{"compound": "SrAg₂GaS₄ (strontium silver gallium sulfide)", "system": "(100)-oriented film, with a thickness of about 10 Å, orientation given in the ordered crystal's own axes", "method": "mBEEF", "work function [eV]": 6.32}
{"compound": "Au5CuBi4", "space_group": "I4", "system": "(110) surface, 18.2 Å film", "method": "DFT-HSE06", "work function [eV]": 4.31}
{"compound": "monoclinic PdAgF₄ (palladium silver fluoride)", "space_group": "No. 12", "system": "(1 0 0) surface, 10.7 Å thick", "method": "SOGGA", "work function [eV]": 6.29}
{"compound": "tetragonal ScMnRuSi₂ (scandium manganese ruthenium silicide)", "space_group": "No. 119", "system": "(1 0 0) surface, 5.8 Å thick", "method": "HSEsol", "work function [eV]": 4.42}